C12H12Na2O14Rb2 (#2); r2SCAN+rVV10; single-crystal elastic constant C24: 12.5 GPa; single-crystal elastic constant C25: 9.1 GPa; single-crystal elastic constant C26: 8.9 GPa; single-crystal elastic constant C34: 12.1 GPa; single-crystal elastic constant C35: 5.6 GPa; single-crystal elastic constant C36: 9.2 GPa
Sr2Mg2Zn intermetallic (#15); DFT-r2SCAN; single-crystal elastic constant C11: 37.1 GPa; single-crystal elastic constant C12: 19.6 GPa; single-crystal elastic constant C13: 17.7 GPa; single-crystal elastic constant C22: 38.4 GPa; single-crystal elastic constant C23: 18.2 GPa; single-crystal elastic constant C33: 41.8 GPa
SrAuSbTe3 (#11); r2SCAN+rVV10; single-crystal elastic constant C46: 0.1 GPa
rubidium zinc sulfide (Rb2Zn3S4) (#72); DFT-r2SCAN; single-crystal elastic constant C44: 17.2 GPa; single-crystal elastic constant C55: 12.1 GPa; single-crystal elastic constant C66: 27.4 GPa
ErAu4 (I4/m); DFT-r2SCAN; single-crystal elastic constant C11: 157 GPa; single-crystal elastic constant C12: 119 GPa; single-crystal elastic constant C13: 119 GPa; single-crystal elastic constant C33: 159 GPa; single-crystal elastic constant C44: 52.0 GPa; single-crystal elastic constant C66: 43.9 GPa
Ba8RhIn2 intermetallic (#12); DFT-r2SCAN; single-crystal elastic constant C46: 0.8 GPa
Ga2BiAs (I-42d); r2SCAN+rVV10; single-crystal elastic constant C11: 89.9 GPa; single-crystal elastic constant C12: 40.4 GPa; single-crystal elastic constant C13: 41.8 GPa; single-crystal elastic constant C33: 88.0 GPa; single-crystal elastic constant C44: 45.3 GPa; single-crystal elastic constant C66: 43.7 GPa
ordered AuIn0.5Al0.5Te2 (#82); r2SCAN+rVV10; single-crystal elastic constant C11: 70.1 GPa; single-crystal elastic constant C12: 47.5 GPa; single-crystal elastic constant C13: 48.2 GPa; single-crystal elastic constant C33: 68.2 GPa; single-crystal elastic constant C44: 23.9 GPa; single-crystal elastic constant C66: 25.2 GPa